According to r²SCAN, YIrGe in Pnma has an electron velocity at the Fermi level of 4.02 10⁵ m/s. According to r²SCAN, Hf3Mo3GeAs2 in P-62m has an electron velocity at the Fermi level of 2.51 10⁵ m/s. According to r²SCAN, YRu3Si2 in P6/mmm has an electron velocity at the Fermi level of 5.37 10⁵ m/s. According to r²SCAN, LuNiGeSi2 in Cmmm has an electron velocity at the Fermi level of 7.39 10⁵ m/s. According to r²SCAN, C15 LaPt2 in Fd-3m has an electron velocity at the Fermi level of 5.07 10⁵ m/s. At the r²SCAN level, PaRuSn in F-43m shows an electron velocity at the Fermi level of 2.11 10⁵ m/s. At the r²SCAN level, KAu5 in P6/mmm shows an electron velocity at the Fermi level of 10.69 10⁵ m/s. According to r²SCAN, NbCrSi in P-62m has an electron velocity at the Fermi level of 2.17 10⁵ m/s. At the r²SCAN level, YMgSn in Pnma shows an electron velocity at the Fermi level of 3.87 10⁵ m/s. At the r²SCAN level, Pd2PtCd in P4/mmm shows an electron velocity at the Fermi level of 5.14 10⁵ m/s. At the r²SCAN level, Ta2V3Ga in Cmcm shows an electron velocity at the Fermi level of 2.45 10⁵ m/s.